Computed values

Calculations on an N atom (bonded to 3 Cu of the surface) of adsorbed atomic N on pristine Cu(111) (surface coverage 1.14 nm⁻²) with r2SCAN+rVV10 yield a N–Cu bond length to the surface of 1.82 Å and a height above the topmost non-hydrogen atom of the adsorbate-free surface of 1.1 Å.
Calculations on the band of the bend of CH bonded to two C and Ru (mixed with the C-C stretch of CH bonded to two C and Ru; skeletal bend at CH bonded to two C and Ru; the highest in wavenumber of 6 such; 2 modes per cell) at the reacting site after the step Si-H* + RuCp2 → Si-Ru(C5H5)* + CpH on Si(100)-(2×1):H with one H bonded to each Si of every dimer (computational cell 1.2 nm² in area) with rev-vdW-DF2 (remark: the product may have lower forms) yield an intensity-weighted mean harmonic frequency of 1392 cm-1.